compound & symmetry & method & mass per unit volume [g/cm^3] \\
\hline
Ca2CuAu4Si3 & P-4m2, #115 & r2SCAN meta-GGA & 8.94 \\